Computed values

* MgNiGe2O6 in R3, neutral O vacancy, O-rich: r2SCAN+U formation energy 5.28 eV
* monoclinic In5As3Se3 in Cm, monoclinic, neutral Se-site vacancy, Se-rich: r2SCANh formation energy 2.55 eV
* hexagonal SrPtSb in P-6m2, hexagonal, neutral Sb-site vacancy, Sb-rich: r²SCAN formation energy 2.92 eV
* hexagonal Zr3GeN2 in P63/mmc, hexagonal, neutral Ge-site vacancy, Ge-rich: r²SCAN formation energy 1.84 eV
* cubic BiRhTe in P213, cubic, neutral Te-site vacancy, Te-rich: r2SCAN+rVV10 formation energy 3.40 eV
* cubic Cd3BeSe4 in P-43m, cubic, neutral Cd-site vacancy, Cd-rich: r2SCAN+rVV10 formation energy 3.35 eV
* hexagonal BaGeSi3O9 in P-6c2, hexagonal, neutral O-site vacancy, O-rich: r²SCAN formation energy 5.59 eV
* cubic Zr7TaN8 in Fm-3m, cubic, neutral N-site vacancy, N-rich: r²SCAN formation energy 3.16 eV
* rock-salt VC in Fm-3m, neutral C vacancy, C-rich: r²SCAN formation energy -0.61 eV
* wurtz-stannite Li2CdSnS4, neutral S-site vacancy, S-rich: r2SCAN+rVV10 formation energy 2.11 eV
* hexagonal Ca3GaN3 in P63/m, hexagonal, neutral N-site vacancy, N-rich: r²SCAN formation energy 1.89 eV
* triclinic Lu4Zr3O12 in P-1, triclinic, neutral O-site vacancy, O-rich: r²SCAN formation energy 6.67 eV
* orthorhombic LaTaON2 in Fmmm, orthorhombic, neutral N-site vacancy, N-rich: r²SCAN formation energy 2.23 eV
* triclinic Ag2HgSnTeSe3 in P1, triclinic, neutral Ag-site vacancy, Ag-rich: r2SCAN+rVV10 formation energy 0.47 eV
* cubic La2Pd2O7 in Fd-3m, cubic, neutral O-site vacancy, O-rich: r²SCAN formation energy 2.38 eV
* WPd2 in Immm, neutral Pd vacancy, Pd-rich: r²SCAN formation energy 2.45 eV